DFT results

- Ba$_{5}$InGa$_{2}$ (space group I4/mcm, tetragonal): r²SCAN Ga 4s orbital occupancy per atom 1.5, centre of gravity of the occupied Ga 4s states with respect to the Fermi energy -5.61 eV, Ga 4p orbital occupancy per atom 3.1, centre of gravity of the occupied Ga 4p states with respect to the Fermi energy -1.14 eV
- Y$_{4}$GeSe$_{2}$S (space group P2/m, monoclinic): r²SCAN resistivity–mean free path product along the worst axis 25.0 ×10⁻¹⁶ Ω m²